Compound	Case	Functional	Remark	Energy relative to AcB CaB stacking [meV per unit cell]	Vertical distance between the nearest atomic planes of adjacent layers [angstrom]	Potential step ΔV (upper minus lower vacuum) [mV]
a bilayer of BiTeI (Te-Bi-I from the bottom) on BiTeI (I-Bi-Te from the bottom) with its upper layer shifted 5/12 of the cell's long diagonal from AcB BcA stacking	sites lettered from the bottom, anions in capitals, AcB CaB is at 1/3	r2SCAN+rVV10	not checked against measurements	14.90	3.312	-22.8